We ran r²SCAN on vacancy-assisted Nb migration in MoSi₂ [I4/mmm] (on Mo's site, paired with a vacancy of Mo) (remark: this method missed its lab check; may not be converged with the cell's size; a structure wasn't relaxed in its final electronic state; an upper bound) and found that its diffusion activation energy at constant vacancy concentration is 6.34 eV.